Computed values

ZnHgSe2 in I-42d, no. 122, point defect Al_Zn, at the chemical potential limit most favorable to the defect | r²SCAN+rVV10 with HSE06 band edges (remark: further charges may be stable) | formation energy with Fermi level in mid gap -0.35 eV
double perovskite barium magnesium tungstate, point defect H_i | r²SCAN with HSE06 band edges (remark: further charges may be stable) | transition level above valence band (+1/0) 3.46 eV | transition level below conduction band (+1/0) 0.86 eV
palladium selenite in P21/m, no. 11, point defect N_O, Wyckoff 2e, x = 0.29, y = 0.25, z = 0.94 | r²SCAN+rVV10 with HSE06 band edges | transition level above valence band (+1/0) 0.29 eV | transition level below conduction band (+1/0) 2.55 eV | transition level above valence band (0/-1) 1.46 eV | transition level below conduction band (0/-1) 1.38 eV
MgSeO3 in Pnma, Al on Mg's site, in the growth that favours it most | r²SCAN with HSE06 band edges (remark: further charges may be stable) | formation energy with Fermi level in mid gap 2.13 eV
SnCu4P10 in R3m, no. 160, (02-21) surface, terminated by a half layer of P over Cu3P, from the bulk band edges | DFT (r2SCAN) | electron affinity 4.59 eV
Al3.467Sb0.533C3 in R-3m, random alloy | hybrid DFT (HSE06) (remark: The cell didn't keep the structure that is given, since its atoms moved up to 1.2 Å from their sites, so its values are those of a distorted form) | computed band gap 1.05 eV
CaMg(AsO4)F in C2/c, Mo on As's site, in the growth that favours it most | r²SCAN with HSE06 band edges | formation energy with Fermi level at valence band top (charge +1) -3.29 eV | formation energy with Fermi level at valence band top (charge 0) 1.25 eV | formation energy with Fermi level at valence band top (charge -1) 7.24 eV
AsP in R3m, no. 160 | r²SCAN+rVV10 | layer thickness between outermost nuclei 1.30 Å | layer strain when freed -5.9 % | layer spacing in the crystal 3.34 Å | shortest contact between layers 3.00 Å
Y6ZnGe2S14 in P3, (10-10) surface, ending in half a plane of Zn over 2 S, from the bulk band edges | DFT (r2SCAN) | ionization potential 5.75 eV
Mg3TeSe2 in Cc, no. 9, point defect Li_Mg, 4a site at (0.03, 0.24, 0.5) | r²SCAN+rVV10 with HSE06 band edges (remark: further charges may be stable) | transition level above valence band (0/-1) 1.10 eV | transition level below conduction band (0/-1) 2.14 eV
DyCrB4 in Pbam, (211) surface, ending in DyCrB4 over DyCrB4 | DFT (r2SCAN) (remark: 4f moments left out) | moment within spheres of topmost atoms (Cr) 2.27 μB
Ba7B4S13 in C2/c, (010) surface, ending in S over 2 S, from the bulk band edges | hybrid DFT (HSE06) | electron affinity 2.00 eV
MoV2Se2S4 in P3m1, no. 156, (0001) surface, terminated by S over V, S, S, V, S and Se and, on the other side, terminated by Se over Mo, Se and S | r²SCAN+rVV10 | mean surface energy 0.13 J/m² | cleavage energy 16.3 meV/Å² | mean tensile surface stress averaged over directions 0.0 N/m
KLaTe2 in R-3m, K vacancy, in the growth that favours it most | r²SCAN+rVV10 with HSE06 band edges (remark: further charges may be stable) | formation energy with Fermi level at valence band top (charge +1) 1.72 eV | formation energy with Fermi level at valence band top (charge 0) 1.68 eV | formation energy with Fermi level at valence band top (charge -1) 1.83 eV
α-quartz silicon dioxide in P3221, no. 154, H_i-S_O pair | DFT (r2SCAN) (remark: the host may rearrange around S_O–H_i(+2)) | binding energy (positive if they attract) (S_O(+1) + H_i(+1) → S_O–H_i(+2)) -0.99 eV
CeB2O4Cl in P-1, no. 2, (001) surface, terminated by Cl over Ce, from the bulk band edges | hybrid DFT (HSE06) | electron affinity 3.04 eV
ZrSrAs2 in R-3m, no. 166, (0001) surface, terminated by a half layer of Sr over As | r²SCAN+rVV10 | tensile surface stress averaged over directions 0.3 N/m
zincblende beryllium selenide, point defect Cu_Be | r²SCAN with HSE06 band edges (remark: further charges may be stable) | transition level above valence band (0/-1) 1.65 eV | transition level below conduction band (0/-1) 1.84 eV
CaCu5-type Ni5Y, (0001) surface, terminated by YNi2 over 3 Ni and, on the other side, terminated by 3 Ni over YNi2 | DFT (r2SCAN) | mean surface energy 2.22 J/m² | mean tensile surface stress averaged over directions 1.3 N/m
BiMg5Y6 in Immm, no. 71, (100) surface, terminated by BiMg5Y6 over BiMg5Y6 | DFT (r2SCAN) | outer atoms move out from slab middle (Y) -0.15 Å | outer atoms move out from slab middle (Bi) 0.18 Å
TlPbI3 in Cmcm, (011) surface, ending in I over I and I, from the bulk band edges | hybrid DFT (HSE06) | electron affinity 3.83 eV
W3Ti in Fm-3m, no. 225, (100) surface, terminated by 2 W over TiW | DFT (r2SCAN) | work function 4.11 eV
Ag2CO3 in P21/m, Na on Ag's site, in equilibrium with the phases into which the crystal would decompose | r²SCAN with HSE06 band edges | formation energy with Fermi level in mid gap 0.34 eV
VMn2NiP2 in Pmc21, (102) surface, ending in P over V and, on the other side, ending in P over Mn | DFT (r2SCAN) | mean surface energy 1.37 J/m² | mean tensile surface stress averaged over directions 1.2 N/m